AlO4W (C2/m), (100) plane strained biaxially by +3%, remaining dimensions unchanged by DFT-HSE06 → calculated smallest direct gap 2.321 eV, energy relative to the unstrained cell 31.86 meV/atom, mean in-plane stress, positive in tension 16.67 GPa
Hf2S5SeTi (Cm) by TM (remark: doubtful) → electron effective mass 0.61 electron masses
lithium hexafluorostannate (Li2SnF6) (R3) by DFT-PBEsol → shear modulus (Hill average) 20.40 GPa, Young's modulus (Hill average) 51.11 GPa, elastic constant C11 73.38 GPa, elastic constant C12 25.58 GPa, elastic constant C13 15.73 GPa
C14H4S12 (P21), [100] axis strained uniaxially by -2.4% by PET-MAD-S 1.6+D3(BJ) (machine-learned potential) → energy relative to the unstrained cell 0.619 meV/atom, uniaxial stress, positive in tension -0.596 GPa